First-principles data

FeCoPd2AsP (I212121) by OFR2 (remark: doubtful: it includes the strain energy of another functional's geometry) => formation energy referenced to the P-4m2 phases of FeCoPd2P2 and FeCoPd2As2 1.780 meV per atom
orthorhombic ordered FeCoPd2As0.5P1.5 (Fmm2) by AM05 (remark: doubtful: it includes the strain energy of another functional's geometry) => formation energy referenced to the P-4m2 phases of FeCoPd2P2 and FeCoPd2As2 0.491 meV per atom